When the etch step (*Si)2Si(OH)2 + H2O(g) + NH3(g) → (*Si)Si(OH)3 + *SiH + NH3(g) (H2O breaking the Si-Si back bond, with NH3 as the proton's relay; once the site has reacted with 1 H2O) on (2×1)-reconstructed Si(100) carrying one H on every dimer atom (surface unit cell of 1.18 nm²) is calculated with r2SCAN+rVV10 (remark: this method missed its lab check on barriers; a higher saddle may lie on the way; the saddle covers only part of the step), the activation barrier (from the adsorbed state) is 0.89 eV, the transition-state energy (relative to the separated reactants) is -0.16 eV and the reverse barrier (from the adsorbed products) is 1.22 eV.